Simulation summary

revM11 run on Cs2SnCl4I2 [I4/mmm, No. 139] finished: calculated band gap Eg = 6.94 eV
LDA run on HfNbBN [R3m, No. 160] finished: ρλ figure of merit for basal-plane transport = 10.79 10⁻¹⁶ Ω m², bulk resistivity × MFP, c direction = 9.795 10⁻¹⁶ Ω m²
r²SCAN run on Ce2TeH4 [R-3m, No. 166] finished: magnetic moment per atom = 0.29 Bohr magnetons per atom
HSE06 run on TaHfSi [Fmmm, No. 69] finished: calculated band gap Eg = 0.00 eV